DFT results

r²SCAN run on InCuGa2Te4 (indium copper gallium telluride) in I-42m, No. 121 finished: volume = 31.4 Å^3/atom
HSE12s run on L12 CrPt3 in Pm-3m finished: compression modulus = 181 GPa